First-principles data

Au2MnIn (Fm-3m) | DFT (r2SCAN) | real part of the dielectric function at 633 nm -10 | imaginary part of the relative permittivity at 633 nm 14
RhPt3Ge4 (Pm) | DFT (r2SCAN) | rhodium 4d occupation number per atom 8.4 | mean energy of the filled rhodium 4d states measured from the Fermi level -3.09 eV | platinum 5d occupation number per atom 8.9 | mean energy of the filled platinum 5d states measured from the Fermi level -4.28 eV | germanium 4s occupation number per atom 1.5 | mean energy of the filled germanium 4s states measured from the Fermi level -9.44 eV
SrCuRuO5 (C2/c) | DFT (r2SCAN) | μ_0M_s 0.12 T | spin polarization at the Fermi level 99 %
Na2CeTbSe4 (P2/m) | hybrid DFT (HSE06) (remark: 4f levels left out) | calculated band-gap energy 2.69 eV
ZnPaCl6 (C2/m) | r2SCAN+rVV10 | abs(m_spin) on Pa (SOC) 0.85 μB | net spin moment with SOC 0.93 μB per formula unit
NaPuBr6 (R-3) | r2SCAN+rVV10 | hole effective mass in the ab plane 6.7 m0 | c-axis hole effective mass 5.0 m0
RbURuO6 (Imma) | DFT (r2SCAN) | paramagnetic Curie–Weiss temperature -493 K
YCu3Te3 (R-3) | DFT (r2SCAN) | mean Y Bader volume 16.2 Å³ | mean Cu Bader volume 15.4 Å³ | mean Te Bader volume 34.9 Å³